Calculated properties

Crystal	Space group	Case	Functional	Remark	Result	expt.
Lu2RuIr3 intermetallic	P63/mmc	-	r2SCAN	-	rms electron velocity at the Fermi level 3.22 10⁵ m/s; intraband plasma frequency for a-axis polarisation 3.10 eV; plasma energy along the b direction 3.10 eV; ωp,c 4.44 eV	-
TaRuSi	Ima2	-	r2SCAN	-	crystallographic density Dx 11.83 g/cc; E_compound − E_competing phases 28 meV per atom; E_coh 6.96 eV per atom; total DOS at the Fermi energy 0.58 per eV per atom	-
Mg3In	R-3m	(0001) surface	r2SCAN	on (0001), next to Mg	r2SCAN energy of H2O fragments coadsorbed on neighboring sites -2.27 eV	-
chromium manganese boride (CrMnB3)	Cmcm	-	r2SCAN	-	cell volume per atom 8.1 Å³ per atom	-
Ca2RhZn3	R-3m	(02-21) surface	r2SCAN	-	γ_surf 0.91 J m-2	-
barium molybdenum oxide (Ba3Mo2O8)	C2/c	-	r2SCAN	-	cell volume per atom 17.2 Å³ per atom	-
scandium titanium nitride (Sc2TiN3)	C2/m	-	r2SCAN	-	cell volume per atom 10.6 Å³ per atom	-
TlSbTe2	R-3m	-	r2SCANh	-	calculated minimum vertical gap between the valence and conduction bands 0.60 eV; crystallographic density Dx 7.08 g/cc; E_compound − E_competing phases -14 meV per atom	density 7.26 g/cm³